crystal  case  theory  remark  minimum activation energy for a single vacancy jump, charge state 0 [eV]
oxygen vacancy (V_O) in amorphous InGaZnO$_4$ quenched at 270 K/ps  mean over sites  HISS  a learned potential made the glass; not checked against measurements; in r2SCAN it would probably ionise first at most sites; a larger cell would probably lower r2SCAN's barrier at most sites  1.88